{"formula": "orthorhombic HfTaW2Si2", "sg": "Fmm2", "case": "neutral tantalum on the tungsten site (Ta_W), 36-atom host supercell, chemical potentials taken from the elemental phases", "xc": "LDA", "remark": "doubtful: it includes the strain energy of another functional's geometry", "formation energy [eV]": -0.76}